Simulation summary

formula; space group; method; result; measured
CdIn2PbCl6; R3; PET-MAD-S 1.6 (machine-learned potential); "elastic constant C44 6.66 GPa; Poisson's ratio (Hill average) 0.406; longitudinal speed of sound in a polycrystal 2.572 km/s; transverse speed of sound in a polycrystal 1.024 km/s; elastic Debye temperature 110.2 K"; -
Ba2AgP; R3m; PET-OMat-S (machine-learned potential); "elastic constant C44 11.56 GPa; Poisson's ratio (Hill average) 0.261; longitudinal speed of sound in a polycrystal 2.949 km/s; transverse speed of sound in a polycrystal 1.677 km/s; elastic Debye temperature 162.8 K"; -
CoAgSn2; P-3m1; PET-OMat-S (machine-learned potential); "elastic constant C44 33.40 GPa; Poisson's ratio (Hill average) 0.346; longitudinal speed of sound in a polycrystal 3.686 km/s; transverse speed of sound in a polycrystal 1.790 km/s; elastic Debye temperature 219.4 K"; -
ordered In0.8Ga0.2P; I-4; MACE-MPA-0 (machine-learned potential); "elastic constant C44 41.91 GPa; Poisson's ratio (Hill average) 0.309; Vickers hardness (empirical estimate) 4.668 GPa; longitudinal speed of sound in a polycrystal 5.009 km/s; transverse speed of sound in a polycrystal 2.634 km/s; elastic Debye temperature 298.0 K"; -
Y2Ni2GeSi; P-6m2; PET-OMat-S (machine-learned potential); "elastic constant C44 51.31 GPa; Poisson's ratio (Hill average) 0.350; longitudinal speed of sound in a polycrystal 4.490 km/s; transverse speed of sound in a polycrystal 2.155 km/s; elastic Debye temperature 274.3 K"; -
CdIn2SnO6; R3; SevenNet-0 (machine-learned potential); "elastic constant C44 42.33 GPa; Poisson's ratio (Hill average) 0.352; longitudinal speed of sound in a polycrystal 5.463 km/s; transverse speed of sound in a polycrystal 2.613 km/s; elastic Debye temperature 368.0 K"; -
MgRh5; P-62m; MACE-MPA-0 (machine-learned potential); "elastic constant C44 64.43 GPa; Poisson's ratio (Hill average) 0.310; longitudinal speed of sound in a polycrystal 5.407 km/s; transverse speed of sound in a polycrystal 2.838 km/s; elastic Debye temperature 389.1 K"; -
Rb3BrI2; P-3m1; SevenNet-l3i5 (machine-learned potential); "elastic constant C44 6.84 GPa; Poisson's ratio (Hill average) 0.349; longitudinal speed of sound in a polycrystal 2.110 km/s; transverse speed of sound in a polycrystal 1.016 km/s; elastic Debye temperature 92.59 K"; -
Sc2VAlN; P4/mmm; MACE-MPA-0 (machine-learned potential); "elastic constant C44 93.51 GPa; Poisson's ratio (Hill average) 0.232; longitudinal speed of sound in a polycrystal 7.608 km/s; transverse speed of sound in a polycrystal 4.495 km/s; elastic Debye temperature 594.3 K"; -
TiNbMoAl; P4mm; MACE-MPA-0 (machine-learned potential); "elastic constant C44 63.91 GPa; Poisson's ratio (Hill average) 0.305; longitudinal speed of sound in a polycrystal 6.104 km/s; transverse speed of sound in a polycrystal 3.233 km/s; elastic Debye temperature 421.4 K"; -
NbTa3; P42/mmc; PET-MAD-S 1.6 (machine-learned potential); "elastic constant C44 64.30 GPa; Poisson's ratio (Hill average) 0.302; longitudinal speed of sound in a polycrystal 4.180 km/s; transverse speed of sound in a polycrystal 2.228 km/s; elastic Debye temperature 280.3 K"; Nb0.25Ta0.75 (alloy, Im-3m): Debye temperature = 260 K
ordered KBa0.5Sr0.5I3; R3; PET-MAD-S 1.6 (machine-learned potential); "elastic constant C44 6.47 GPa; Poisson's ratio (Hill average) 0.351; longitudinal speed of sound in a polycrystal 2.314 km/s; transverse speed of sound in a polycrystal 1.110 km/s; elastic Debye temperature 100.7 K"; -